Simulation summary

r²SCAN+U run on (110) NiP2O6 surface in C2/c, #15, Ni-terminated, with a half-occupied layer of Ni and O beneath finished: E − E_VBM of occupied surface states = 0.31 eV, lowest empty surface level below the bottom of the conduction band = 2.44 eV, direction-averaged surface stress (tensile positive) = -0.9 N/m
r²SCAN+U run on CrInO3 in Pnma, #62, V_{O}⁰ defect, O-rich growth conditions, 4c site at fractional coordinates (0.44, 0.25, 0.63) finished: formation energy = 4.88 eV